Simulation summary

monoclinic BaLaAlO₄ [P2₁/m, #11] was studied in r2SCAN, where its average atomic basin volume of barium from Bader analysis equals 25.5 Å³, its average atomic basin volume of lanthanum from Bader analysis equals 18.6 Å³, its average atomic basin volume of aluminum from Bader analysis equals 3.5 Å³ and its average atomic basin volume of oxygen from Bader analysis equals 17.2 Å³. Within r2SCAN, hexagonal Zr₄SiC₂Sb [P-6m2, #187] is found to have an average atomic basin volume of zirconium from Bader analysis of 13.6 Å³, an average atomic basin volume of silicon from Bader analysis of 24.2 Å³, an average atomic basin volume of carbon from Bader analysis of 15.0 Å³ and an average atomic basin volume of antimony from Bader analysis of 28.0 Å³.